| Crystal | Functional | Remark | E_ads relative to the isolated atom, incorporated or surface-restructured configuration [eV] |
|---|---|---|---|
| single Mo adatom on the Cu(111) surface alloy with 25 at.% Ru in the outermost layer | DFT-PBEsol | the same calculation in r2SCAN+rVV10 missed its lab check on metal adatoms; the added element's arrangement is assumed; one such structure, met by chance | -5.093 |